bare Ru(0001), reaction CH3S* → CH3* + S* at a full inhibitor layer of methanethiol (bound by MeSH → CH3S* + ½ H2; 6.3 per nm²), 1.57 nm² cell by transition-state theory on r²SCAN+rVV10 (remark: this method missed its lab check on layers' densities and losses; the product can fall back, so it assumes a further step that takes 1 s; the products may lie far above their lowest places; with estimated vibrations) => log₁₀ of the net reaction rate per surface site (s⁻¹) at 150 °C, side reactions ignored 1.3, log₁₀ of the net reaction rate per surface site (s⁻¹) at 350 °C, side reactions ignored 0.6, log₁₀ of the net reaction rate per surface site (s⁻¹) at 450 °C, side reactions ignored 0.4
fluorine-functionalized amorphous HfO2 at a coverage of 6.7 F/nm², reaction [C4H9S]* + MoO2Cl2 → Cl* + [C4H9S]MoO2Cl at a full inhibitor layer of butanethiol (bound by BuSH + F* → C4H9S* + HF; 4.2 per nm²), slab cell with a surface area of 1.19 nm² by r²SCAN+rVV10 (remark: not checked against measurements; an unconfirmed saddle; one patch of a glass that a learned potential made; the slab has a lower form) => E_TS relative to the separated reactants -0.68 eV, energy barrier with respect to the adsorbed state 0.30 eV
clean TiN(100), Mo(CO)6 adsorbed on a full inhibitor layer of butyltrihydroxysilane (bound by Si(nBu)(OH)3 → SiC4H11O3* + ½ H2; 5.6 per nm²), slab cell with a surface area of 1.78 nm² by r²SCAN+rVV10 => minimum O(molecule)–H(inhibitor) distance 2.55 Å, z(Mo, precursor) − z(top heavy atom, undisturbed layer) 4.0 Å, net Bader charge on the adsorbed molecule -0.02 e
amorphous SiO2 with 4.1 OH per nm², reaction Ru(tmm)(CO)3 → Ru(tmm)(CO)2* + CO (Ru(tmm)(CO)3 = tricarbonyl(trimethylenemethane)ruthenium) at a full inhibitor layer of phenol (bound by phenol + OH* → C6H5O* + H2O; 4.1 per nm²), less one molecule per cell,, 1.45 nm² cell, gas at 10 Pa by transition-state theory on ωB97M-V//r²SCAN+rVV10 (remark: not checked against measurements; a product has no bond to the surface, and might desorb; from a constrained structure, not a true saddle; one patch of a glass that a learned potential made; the constraint may raise the top; the slab has a lower form; with estimated vibrations) => log₁₀ of the net reaction rate per surface site (s⁻¹) at 150 °C, side reactions ignored -21.9, log₁₀ of the net reaction rate per surface site (s⁻¹) at 250 °C, side reactions ignored -18.0, log₁₀ of the net reaction rate per surface site (s⁻¹) at 350 °C, side reactions ignored -15.4
β-Si3N4(0001) with Si-H and NH surface densities of 6.0 and 6.0 nm⁻², reaction Ru(tmm)(CO)3 → Ru(tmm)(CO)2* + CO (Ru(tmm)(CO)3 = tricarbonyl(trimethylenemethane)ruthenium), at a gas pressure of 10 Pa, in a 1.50 nm² simulation cell by transition-state theory on optB88-vdW//r²SCAN+rVV10 (remark: r2SCAN+rVV10 missed its lab check on sticking probabilities; from a constrained structure, not a true saddle; with estimated vibrations) => Arrhenius activation energy of the reaction from the adsorbed state at 250 °C 1.59 eV, log10 of the forward rate constant from the adsorbed state (s⁻¹) at 250 °C -4.0, log10 of the reaction probability at 250 °C -15.8
W(110) (clean surface), reaction MoO2Br2 → MoO2Br* + Br* at a full inhibitor layer of aniline (bound by aniline → C6H6N* + ½ H2; 2.7 per nm²), less one molecule per cell,, slab cell with a surface area of 1.48 nm² by r²SCAN+rVV10 (remark: not checked against measurements) => E_TS relative to the separated reactants -5.58 eV, energy barrier with respect to the adsorbed state 0.29 eV, TS energy on the inhibited surface relative to that on the uninhibited surface, each at its best site -0.02 eV, ΔE_rxn (separated reactants → adsorbed products) -5.72 eV
amorphous MoO3 with 4.1 × 10¹⁴ OH/cm² (model of Mo native oxide), bis(ethylcyclopentadienyl)ruthenium adsorbed on a full inhibitor layer of ethanol (bound by EtOH + OH* → C2H5O* + H2O; 3.4 per nm²), less one molecule per cell,, slab cell with a surface area of 1.46 nm² by optB88-vdW//r²SCAN+rVV10 (remark: not checked against measurements; one patch of a glass that a learned potential made; the adsorbed precursor is ionized, so this holds only at about one per cell) => E_ads of the molecule (negative = bound) -1.33 eV
Co(0001) (clean surface), reaction [C4H9S]* + MoCl5 → Cl* + [C4H9S]MoCl4 at a full inhibitor layer of butanethiol (bound by BuSH → C4H9S* + ½ H2; 6.1 per nm²), at a gas pressure of 10 Pa, in a 1.47 nm² simulation cell by transition-state theory on optB88-vdW//r²SCAN+rVV10 (remark: not checked against measurements; a higher saddle may lie on the way; an inhibitor lifts off the surface, over an unknown barrier; from a constrained structure, not a true saddle; includes a rearrangement of the surface; the top may be a constrained point on the way into the layer; with estimated vibrations) => log10(k_−1/s⁻¹) for the reverse step at 400 °C -2.7, log10 of the reaction probability at 400 °C -18.6